DFT results

formula; space group; functional; remark; top zone-centre optical mode [1/cm]
intermetallic RhNi3; Pmmn, #59; PET-OMat-S (machine-learned potential); without LO-TO splitting; 270
SrSiV2O8; P-3, #147; LDA+U; without LO-TO splitting; 985
intermetallic Sc2Pd2Sn; R-3m, #166; PBEsol; without LO-TO splitting; 245
silver zinc fluoride Ag3Zn2F8; C2/m, #12; PBEsol; without LO-TO splitting; 422